DFT results

L10 PdAu (P4/mmm, No. 123), (110) face, 6.0 Å thick film by DFT (PBEsol) => average nearest-neighbor distance 2.798 Å, distance between the top and bottom atomic planes of the slab 4.040 Å, min. internuclear distance 2.785 Å
AlBN2 (Pmc21, No. 26) by r2SCAN meta-GGA => atomic volume 8.0 Å³ per atom
Rb2ScTlCl6 (Fm-3m) by DFT (PBEsol) => mass density 3.263 g cm⁻³, average nearest-neighbor distance 2.793 Å, unit-cell edge length a 10.88 Å, average bond length from Rb to its 12 closest atoms 3.856 Å
GaAlAs2 (P3m1), neutral As vacancy (site 4 of 6), 48-atom cell by DFT (PBEsol) (remark: doubtful: the moment doesn't fit the electron count, so bands are partly filled on this k-mesh) => net magnetic moment of the simulation cell (spin only) 0.778 μ_B, highest spin magnetic moment among all atomic sites 0.049 μ_B
InGa2Al3As2P4 (P1, No. 1), neutral Al monovacancy (site 3 of 3), supercell size: 36 atoms, reference: pure elements by MACE-MPA-0 (machine-learned potential) => defect formation energy 3.05 eV
HfTiC (Cmmm, No. 65) by PET-OMat-S (machine-learned potential) => lowest ω_opt(Γ) (< 0 if imaginary) 106.9 cm-1
Ti4GaAl3 (Cmmm, No. 65) by DFT (PBEsol) => unit-cell edge length a 5.571 Å, b lattice parameter 11.14 Å, c-axis lattice parameter 4.015 Å
Ti2SiSn (Pmn21), (100) surface, 7.6 Å film by DFT (PBE) => mean density of states in a window of roughly ±0.2 eV centred on E_F 0.788 states/eV per atom
Ag3Br2I (I4/mmm) by DFT (PBEsol) => unit-cell edge length a 4.115 Å, c-axis lattice parameter 17.18 Å, mass density 6.967 g cm⁻³, average nearest-neighbor distance 2.811 Å, min. internuclear distance 2.762 Å
AgCuAl3 (P3m1), (11-20) surface, 4.2 Å film by r2SCAN meta-GGA => mean density of states in a window of roughly ±0.2 eV centred on E_F 0.331 states/eV per atom
TaMoS4 (Pm, No. 6) by optB88-vdW => atomic volume 19.0 Å³ per atom
Ge5SiP6 (Cm, No. 8), two-dimensional crystal, 2-layer stack by PBE+D3 => IP 5.20 eV
spinel Lu2MnS4, neutral Lu monovacancy, 28-atom supercell by DFT (PBEsol) (remark: doubtful) => computed energy of the lowest unoccupied state relative to the highest occupied state 0.000 eV
WMoO6 (P4mm, No. 99), neutral W monovacancy, 32-atom supercell by DFT (PBEsol) => mean radial displacement of the defect's first coordination shell (positive outward) -0.041 Å, maximum displacement of a host atom from its unrelaxed position 0.306 Å
Pd3Pt2NiGe3 (Pm, No. 6) by r2SCAN meta-GGA => ΔE_f -0.46 eV/atom
WMo2 (P-3m1, No. 164), (10-10) face, 3.8 Å thick film by DFT (PBEsol) => mean density of states in a window of roughly ±0.2 eV centred on E_F 1.090 states/eV per atom
Pb3Sn2S5 (C2/m) by PET-OMat-S (machine-learned potential) => atomic volume 26.2 Å³ per atom
IrCS4 (P21/c) by DFT (PBEsol) => atomic volume 17.6 Å³ per atom
HfTe2 (P-3m1, No. 164), two-dimensional crystal, 1L by SCAN => mean density of states in a window of roughly ±0.2 eV centred on E_F 0.253 states/eV per atom
MgCd3Zn4O8 (P3m1) by DFT (PBEsol) => computed largest spacing between adjacent energy levels near the Fermi level 0.387 eV, computed energy of the lowest unoccupied state relative to the highest occupied state 0.387 eV
MnPdNiAl (P4mm) by PET-OMat-S (machine-learned potential) => ΔE_f -0.45 eV/atom
PdSe2 (Pa-3, No. 205), neutral Se monovacancy, 24-atom supercell by DFT-LDA => mean density of states in a window of roughly ±0.4 eV centred on E_F 0.575 states/eV per atom
Cr2CO (P-6m2, No. 187), (11-20) face, 4.1 Å thick film by DFT (PBE) (remark: doubtful) => average nearest-neighbor distance 1.946 Å, distance between the top and bottom atomic planes of the slab 2.714 Å, min. internuclear distance 1.926 Å
AgCu7O4 (R-3m) by r2SCAN meta-GGA => unit-cell edge length a 6.087 Å, c-axis lattice parameter 15.09 Å
WGeSi (Cmcm, No. 63) by rSCAN => mean density of states in a window of roughly ±0.4 eV centred on E_F 0.155 states/eV per atom
half-Heusler TaFeSb by PET-OMat-S (machine-learned potential) => atomic volume 17.6 Å³ per atom
hexagonal LaCl3 (P63/m, No. 176), Br substitutional on Cl, 1/18 substitution by DFT (PBE) => ΔE_sub 0.47 eV
YTaSi2 (Pmc21), Hf substituting for Ta, 12.5% Hf by r2SCAN meta-GGA => unit-cell edge length a 3.803 Å, b lattice parameter 5.365 Å, c-axis lattice parameter 7.042 Å, average distance from the dopant site to its 7 nearest neighbors 2.822 Å, lattice volume change on a per-atom basis 0.870 %
LaRu2Si2 (I4/mmm, No. 139), (100) face, 8.4 Å thick film by r2SCAN meta-GGA (remark: doubtful: it includes the strain energy of another functional's geometry) => γ_surf 2.12 J/m2
defect chalcopyrite ZnIn2Se4, Cd substitutional on In (site 1 of 2), 10% Cd doping, +0.75% biaxial strain in the (001) plane by DFT (PBEsol) => unit-cell edge length a 5.718 Å, c-axis lattice parameter 11.34 Å, average distance from the dopant site to its 4 nearest neighbors 2.629 Å, lattice volume change on a per-atom basis -0.601 %
TiNbRu2 (P4/mmm, No. 123), (110) face, 6.5 Å thick film by MACE-MPA-0 (machine-learned potential) => γ_surf 2.23 J/m2
Ti4CrFe2Ni (R3m, No. 160) by PET-OMat-S (machine-learned potential) => bulk modulus 168 GPa